DFT results

crystal  case  method  remark  net s spin on the atom (in its PAW sphere) [electrons]  net p spin on the atom (in its PAW sphere) [electrons]
amorphous InGaZnO4 with a low mass density of 5.53 g cm⁻³  O atom (neighbours Ga at 1.83 Å (which has 4 O), In at 2.16 Å (5 O), In at 2.33 Å (6 O), In at 2.44 Å (5 O); 3.4 Å from the defect) at an O vacancy with one H 2.1 Å away (charge 0; as H on metal; the missing O was bonded to 2 In and 1 Zn; the metals nearest to the vacant site are In at 2.1 Å, In at 2.1 Å, Zn at 2.4 Å, Zn at 3.6 Å and Zn at 3.6 Å)  DFT-r2SCAN  a learned potential made the glass; the structure isn't a minimum in HSE06; it may ionize in a larger cell; this form is never the stable one in HSE06  0.005  0.027